DFT results

crystal; case; method; remark; result
an O vacancy holding two H in amorphous InGaZnO4 of low density (5.53 g/cm³); mean over sites; DD-PBE0 + transition-state theory with r2SCAN prefactors; "a learned potential made the glass; not checked against measurements"; "log10 of the jump rate in Hz at 100 °C, lowest-barrier H hop between metal neighbours, charge state 0 1.4; log10 of the jump rate in Hz at 250 °C, lowest-barrier H hop between metal neighbours, charge state 0 4.7; log10 of the jump rate in Hz at 400 °C, lowest-barrier H hop between metal neighbours, charge state 0 6.6"
interstitial H in amorphous In-Ga-Zn oxide (In:Ga:Zn = 1:3:6); mean over sites; r2SCAN + transition-state theory; "a learned potential made the glass; not checked against measurements"; "log10 proton hopping rate [s⁻¹], lowest-E_a jump to a neighboring O, charge +1, 100 °C 5.1; log10 proton hopping rate [s⁻¹], lowest-E_a jump to a neighboring O, charge +1, 250 °C 7.4; log10 proton hopping rate [s⁻¹], lowest-E_a jump to a neighboring O, charge +1, 400 °C 8.7"
one H sitting in an O vacancy of amorphous Ga-Zn oxide having Ga:Zn = 1:5; mean over sites; r2SCAN + transition-state theory; "a learned potential made the glass; not checked against measurements"; "log10 of the jump rate in Hz at 100 °C, lowest-barrier H hop between metal neighbours, charge state +1 -5.2; log10 of the jump rate in Hz at 250 °C, lowest-barrier H hop between metal neighbours, charge state +1 0.1; log10 of the jump rate in Hz at 400 °C, lowest-barrier H hop between metal neighbours, charge state +1 3.1"
V_O in amorphous In-Ga-Zn-O (In:Ga:Zn = 4:2:3 at. ratio); mean over sites; HISS + transition-state theory with r2SCAN prefactors; "a learned potential made the glass; not checked against measurements"; "log10(rate/s⁻¹) at T = 100 °C, vacancy migration by the lowest-barrier single hop, charge +2 4.7; log10(rate/s⁻¹) at T = 250 °C, vacancy migration by the lowest-barrier single hop, charge +2 7.1; log10(rate/s⁻¹) at T = 400 °C, vacancy migration by the lowest-barrier single hop, charge +2 8.5"
O vacancy holding two H in amorphous Ga-Zn oxide (Ga:Zn = 1:2); mean over sites; HSE06 + transition-state theory with r2SCAN prefactors; "a learned potential made the glass; not checked against measurements"; "log10 of the rate per second for two metal-bound H converting to H2, lowest-barrier path, charge 0, at 100 °C -6.7; log10 of the rate per second for two metal-bound H converting to H2, lowest-barrier path, charge 0, at 250 °C -1.0; log10 of the rate per second for two metal-bound H converting to H2, lowest-barrier path, charge 0, at 400 °C 2.1"
interstitial H2 in an amorphous In–Ga–Zn oxide with atomic ratio In:Ga:Zn = 1:1:4; mean over sites beside voids; DD-PBE0 + transition-state theory with r2SCAN prefactors; "a learned potential made the glass; not checked against measurements"; "log10 of the per-second rate of H2 relocation over the lowest barrier, 0 charge state, 100 °C 0.0; log10 of the per-second rate of H2 relocation over the lowest barrier, 0 charge state, 250 °C 3.5; log10 of the per-second rate of H2 relocation over the lowest barrier, 0 charge state, 400 °C 5.4"
hydrogen-occupied oxygen vacancy (one H) in a-In-Ga-Zn-O, metal atomic ratio In:Ga:Zn = 10:1:1; mean over sites; r2SCAN + transition-state theory; "a learned potential made the glass; not checked against measurements; in r2SCAN it would probably ionise first at some sites"; "log10 of the jump rate in Hz at 100 °C, lowest-barrier H hop between metal neighbours, charge state +1 -8.6; log10 of the jump rate in Hz at 250 °C, lowest-barrier H hop between metal neighbours, charge state +1 -2.3; log10 of the jump rate in Hz at 400 °C, lowest-barrier H hop between metal neighbours, charge state +1 1.2"
an O vacancy holding one H in amorphous In-Zn oxide (In:Zn = 1:2); mean over sites; DD-PBE0 + transition-state theory with r2SCAN prefactors; "a learned potential made the glass; not checked against measurements; in r2SCAN it would probably ionise first at some sites"; "log10(k/s⁻¹) for the lowest-barrier M–H → hydroxyl conversion at 100 °C, q = +1 -3.3; log10(k/s⁻¹) for the lowest-barrier M–H → hydroxyl conversion at 250 °C, q = +1 1.4; log10(k/s⁻¹) for the lowest-barrier M–H → hydroxyl conversion at 400 °C, q = +1 4.1"
V_O in amorphous In-Ga-Zn-O (In:Ga:Zn = 3:2:1 at. ratio); mean over sites; HSE06 + transition-state theory with r2SCAN prefactors; "a learned potential made the glass; not checked against measurements"; "log10(rate/s⁻¹) at T = 100 °C, vacancy migration by the lowest-barrier single hop, charge +2 4.4; log10(rate/s⁻¹) at T = 250 °C, vacancy migration by the lowest-barrier single hop, charge +2 6.7; log10(rate/s⁻¹) at T = 400 °C, vacancy migration by the lowest-barrier single hop, charge +2 8.2"
an O vacancy in amorphous Ga-Zn oxide (Ga:Zn = 1:1); mean over sites; HISS + transition-state theory with r2SCAN prefactors; "a learned potential made the glass; not checked against measurements; in r2SCAN it would probably ionise first at most sites; a larger cell would probably lower r2SCAN's barrier at some sites"; "log10(rate/s⁻¹) at T = 100 °C, vacancy migration by the lowest-barrier single hop, charge 0 -13.9; log10(rate/s⁻¹) at T = 250 °C, vacancy migration by the lowest-barrier single hop, charge 0 -6.0; log10(rate/s⁻¹) at T = 400 °C, vacancy migration by the lowest-barrier single hop, charge 0 -1.7"
interstitial H2 in an amorphous In–Ga–Zn oxide with atomic ratio In:Ga:Zn = 2:2:1; mean over sites beside voids; DD-PBE0 + transition-state theory with r2SCAN prefactors; "a learned potential made the glass; not checked against measurements"; "log10 of the per-second rate of H2 relocation over the lowest barrier, 0 charge state, 100 °C 2.6; log10 of the per-second rate of H2 relocation over the lowest barrier, 0 charge state, 250 °C 5.5; log10 of the per-second rate of H2 relocation over the lowest barrier, 0 charge state, 400 °C 7.0"
H_i in a-In-Ga-Zn-O (In:Ga:Zn = 4:1:1); mean over sites; HISS + transition-state theory with r2SCAN prefactors; "a learned potential made the glass; not checked against measurements"; "log10 proton hopping rate [s⁻¹], lowest-E_a jump to a neighboring O, charge +1, 100 °C 5.8; log10 proton hopping rate [s⁻¹], lowest-E_a jump to a neighboring O, charge +1, 250 °C 7.8; log10 proton hopping rate [s⁻¹], lowest-E_a jump to a neighboring O, charge +1, 400 °C 9.0"
V_O-2H complex in a-InGaZnO with In:Ga:Zn = 2:1:1; mean over sites; DD-PBE0 + transition-state theory with r2SCAN prefactors; "a learned potential made the glass; not checked against measurements"; "log10 rate constant (s⁻¹) for the lowest-barrier conversion of two metal-bound H into one metal-bound H and a hydroxyl, q = 0, T = 100 °C 0.6; log10 rate constant (s⁻¹) for the lowest-barrier conversion of two metal-bound H into one metal-bound H and a hydroxyl, q = 0, T = 250 °C 4.1; log10 rate constant (s⁻¹) for the lowest-barrier conversion of two metal-bound H into one metal-bound H and a hydroxyl, q = 0, T = 400 °C 6.2"
an O vacancy holding two H in amorphous In-Ga oxide (In:Ga = 1:1); mean over sites; DD-PBE0 + transition-state theory with r2SCAN prefactors; "a learned potential made the glass; not checked against measurements"; "log10 rate constant (s⁻¹) for the lowest-barrier conversion of two metal-bound H into one metal-bound H and a hydroxyl, q = 0, T = 100 °C -4.0; log10 rate constant (s⁻¹) for the lowest-barrier conversion of two metal-bound H into one metal-bound H and a hydroxyl, q = 0, T = 250 °C 0.9; log10 rate constant (s⁻¹) for the lowest-barrier conversion of two metal-bound H into one metal-bound H and a hydroxyl, q = 0, T = 400 °C 3.7"
H_i in a-In-Ga-Zn-O (In:Ga:Zn = 3:1:2); mean over sites; HSE06 (relaxed in HSE06) + transition-state theory with r2SCAN prefactors; "a learned potential made the glass; not checked against measurements"; "log10 proton hopping rate [s⁻¹], lowest-E_a jump to a neighboring O, charge +1, 100 °C 4.3; log10 proton hopping rate [s⁻¹], lowest-E_a jump to a neighboring O, charge +1, 250 °C 6.7; log10 proton hopping rate [s⁻¹], lowest-E_a jump to a neighboring O, charge +1, 400 °C 8.1"
V_O defect in amorphous Ga2O3; mean over sites; HSE06 + transition-state theory with r2SCAN prefactors; "a learned potential made the glass; not checked against measurements"; "log10(rate/s⁻¹) at T = 100 °C, vacancy migration by the lowest-barrier single hop, charge +2 5.0; log10(rate/s⁻¹) at T = 250 °C, vacancy migration by the lowest-barrier single hop, charge +2 7.3; log10(rate/s⁻¹) at T = 400 °C, vacancy migration by the lowest-barrier single hop, charge +2 8.5"
hydrogen-occupied oxygen vacancy (one H) in a-In-Ga-Zn-O, metal atomic ratio In:Ga:Zn = 2:3:1; mean over sites; DD-PBE0 + transition-state theory with r2SCAN prefactors; "a learned potential made the glass; not checked against measurements; in r2SCAN it would probably ionise first at some sites"; "log10(k/s⁻¹) for the lowest-barrier M–H → hydroxyl conversion at 100 °C, q = +1 -3.8; log10(k/s⁻¹) for the lowest-barrier M–H → hydroxyl conversion at 250 °C, q = +1 1.0; log10(k/s⁻¹) for the lowest-barrier M–H → hydroxyl conversion at 400 °C, q = +1 3.7"
V_O-2H complex in a-InGaZnO with In:Ga:Zn = 1:1:2; mean over sites; HSE06 (relaxed in HSE06) + transition-state theory with r2SCAN prefactors; "a learned potential made the glass; not checked against measurements; in r2SCAN it would probably ionise first at some sites"; "log10 of the jump rate in Hz at 100 °C, lowest-barrier H hop between metal neighbours, charge state 0 1.3; log10 of the jump rate in Hz at 250 °C, lowest-barrier H hop between metal neighbours, charge state 0 4.8; log10 of the jump rate in Hz at 400 °C, lowest-barrier H hop between metal neighbours, charge state 0 6.7"
interstitial H2 in an amorphous In–Ga–Zn oxide with atomic ratio In:Ga:Zn = 5:1:6; mean over sites beside voids; DD-PBE0 + transition-state theory with r2SCAN prefactors; "a learned potential made the glass; not checked against measurements"; "log10 of the rate per second for H2 converting to one H on a metal site and a hydroxyl, lowest-barrier path, charge 0, at 100 °C 7.4; log10 of the rate per second for H2 converting to one H on a metal site and a hydroxyl, lowest-barrier path, charge 0, at 250 °C 8.7; log10 of the rate per second for H2 converting to one H on a metal site and a hydroxyl, lowest-barrier path, charge 0, at 400 °C 9.5"
H_i in a-In-Ga-Zn-O (In:Ga:Zn = 2:1:3); mean over sites; r2SCAN + transition-state theory; "a learned potential made the glass; not checked against measurements"; "log10 proton hopping rate [s⁻¹], lowest-E_a jump to a neighboring O, charge +1, 100 °C 6.8; log10 proton hopping rate [s⁻¹], lowest-E_a jump to a neighboring O, charge +1, 250 °C 8.4; log10 proton hopping rate [s⁻¹], lowest-E_a jump to a neighboring O, charge +1, 400 °C 9.5"
interstitial H2 molecule in a-InGaO with In:Ga = 3:1; mean over sites beside voids; HSE06 + transition-state theory with r2SCAN prefactors; "a learned potential made the glass; not checked against measurements"; "log10 of the rate per second for H2 converting to one H on a metal site and a hydroxyl, lowest-barrier path, charge 0, at 100 °C 5.6; log10 of the rate per second for H2 converting to one H on a metal site and a hydroxyl, lowest-barrier path, charge 0, at 250 °C 7.5; log10 of the rate per second for H2 converting to one H on a metal site and a hydroxyl, lowest-barrier path, charge 0, at 400 °C 8.6"
one H sitting in an O vacancy of amorphous In-Zn oxide having In:Zn = 1:5; mean over sites; HSE06 + transition-state theory with r2SCAN prefactors; "a learned potential made the glass; not checked against measurements"; "log10 of the jump rate in Hz at 100 °C, lowest-barrier H hop between metal neighbours, charge state +1 -3.6; log10 of the jump rate in Hz at 250 °C, lowest-barrier H hop between metal neighbours, charge state +1 1.3; log10 of the jump rate in Hz at 400 °C, lowest-barrier H hop between metal neighbours, charge state +1 3.9"
interstitial H in amorphous In-Ga oxide (In:Ga = 2:1); mean over sites; HSE06 + transition-state theory with r2SCAN prefactors; "a learned potential made the glass; not checked against measurements; in r2SCAN it would probably ionise first at some sites"; "log10 of the jump rate in Hz at 100 °C, lowest-barrier H hop between metal neighbours, charge state -1 2.6; log10 of the jump rate in Hz at 250 °C, lowest-barrier H hop between metal neighbours, charge state -1 5.7; log10 of the jump rate in Hz at 400 °C, lowest-barrier H hop between metal neighbours, charge state -1 7.3"
an interstitial H2 molecule in amorphous In-Zn oxide (In:Zn = 1:3); mean over sites beside voids; HSE06 + transition-state theory with r2SCAN prefactors; "a learned potential made the glass; not checked against measurements"; "log10 of the rate per second for H2 converting to one H on a metal site and a hydroxyl, lowest-barrier path, charge 0, at 100 °C 8.1; log10 of the rate per second for H2 converting to one H on a metal site and a hydroxyl, lowest-barrier path, charge 0, at 250 °C 9.3; log10 of the rate per second for H2 converting to one H on a metal site and a hydroxyl, lowest-barrier path, charge 0, at 400 °C 9.9"
interstitial H2 molecule in a-InZnO with In:Zn = 2:1; mean over sites beside voids; HSE06 (relaxed in HSE06) + transition-state theory with r2SCAN prefactors; "a learned potential made the glass; not checked against measurements; only 4 of 8 sites gave a value"; "log10 of the per-second rate of H2 relocation over the lowest barrier, 0 charge state, 100 °C 0.3; log10 of the per-second rate of H2 relocation over the lowest barrier, 0 charge state, 250 °C 3.7; log10 of the per-second rate of H2 relocation over the lowest barrier, 0 charge state, 400 °C 5.6"
interstitial H2 molecule in a-InZnO with In:Zn = 1:1; mean over sites beside voids; HSE06 (relaxed in HSE06) + transition-state theory with r2SCAN prefactors; "a learned potential made the glass; not checked against measurements"; "log10 of the per-second rate of H2 relocation over the lowest barrier, 0 charge state, 100 °C -2.8; log10 of the per-second rate of H2 relocation over the lowest barrier, 0 charge state, 250 °C 1.5; log10 of the per-second rate of H2 relocation over the lowest barrier, 0 charge state, 400 °C 3.9"
interstitial H2 in an amorphous In–Ga–Zn oxide with atomic ratio In:Ga:Zn = 5:1:3; mean over sites beside voids; HSE06 (relaxed in HSE06) + transition-state theory with r2SCAN prefactors; "a learned potential made the glass; not checked against measurements"; "log10 of the rate per second for H2 converting to one H on a metal site and a hydroxyl, lowest-barrier path, charge 0, at 100 °C 7.4; log10 of the rate per second for H2 converting to one H on a metal site and a hydroxyl, lowest-barrier path, charge 0, at 250 °C 8.8; log10 of the rate per second for H2 converting to one H on a metal site and a hydroxyl, lowest-barrier path, charge 0, at 400 °C 9.5"
O vacancy holding two H in amorphous In-Ga oxide (In:Ga = 1:5); mean over sites; HSE06 (relaxed in HSE06) + transition-state theory with r2SCAN prefactors; "a learned potential made the glass; not checked against measurements"; "log10 of the rate per second for two metal-bound H converting to H2, lowest-barrier path, charge 0, at 100 °C -5.9; log10 of the rate per second for two metal-bound H converting to H2, lowest-barrier path, charge 0, at 250 °C -0.3; log10 of the rate per second for two metal-bound H converting to H2, lowest-barrier path, charge 0, at 400 °C 2.7"
H_i in a-In-Ga-Zn-O (In:Ga:Zn = 2:1:2); mean over sites; DD-PBE0 + transition-state theory with r2SCAN prefactors; "a learned potential made the glass; not checked against measurements; in r2SCAN it would probably ionise first at some sites"; "log10 of the jump rate in Hz at 100 °C, lowest-barrier H hop between metal neighbours, charge state -1 1.6; log10 of the jump rate in Hz at 250 °C, lowest-barrier H hop between metal neighbours, charge state -1 4.9; log10 of the jump rate in Hz at 400 °C, lowest-barrier H hop between metal neighbours, charge state -1 6.8"
interstitial H in amorphous Ga-Zn oxide (Ga:Zn = 5:1); mean over sites; DD-PBE0 + transition-state theory with r2SCAN prefactors; "a learned potential made the glass; not checked against measurements"; "log10(k/s⁻¹) for the lowest-barrier M–H → hydroxyl conversion at 100 °C, q = -1 -3.9; log10(k/s⁻¹) for the lowest-barrier M–H → hydroxyl conversion at 250 °C, q = -1 1.0; log10(k/s⁻¹) for the lowest-barrier M–H → hydroxyl conversion at 400 °C, q = -1 3.8"
H_i in a-In-Ga-Zn-O (In:Ga:Zn = 1:3:2); mean over sites; r2SCAN + transition-state theory; "a learned potential made the glass; not checked against measurements; in r2SCAN it would probably ionise first at some sites"; "log10 of the jump rate in Hz at 100 °C, lowest-barrier H hop between metal neighbours, charge state -1 2.5; log10 of the jump rate in Hz at 250 °C, lowest-barrier H hop between metal neighbours, charge state -1 5.4; log10 of the jump rate in Hz at 400 °C, lowest-barrier H hop between metal neighbours, charge state -1 6.9"